ωB97X-D3(BJ) run on gaseous Cr(CO)5(PF3), name: pentacarbonyl(trifluorophosphine)chromium finished: Hirshfeld charge on the Cr atom = 0.14 e, Hirshfeld charge on each carbonyl ligand = -0.04 e, Hirshfeld charge on the trifluorophosphine ligand = 0.02 e